With PBEsol ΔSCF on r²SCAN geometries, we obtain for the Ti–Y complex (TiHf–YZr) in ordered Hf0.5Zr0.5O2 (No. 7) (polar orthorhombic phase, Hf and Zr in alternate (001) planes, charge -1, atom: Y with 8 O at 2.18 to 3.04 Å, part of the defect) (remark: such values missed their lab check, which had only other elements) an Y 3d core-level shift with respect to Y_Hf in the -1 charge state of 0.13 eV.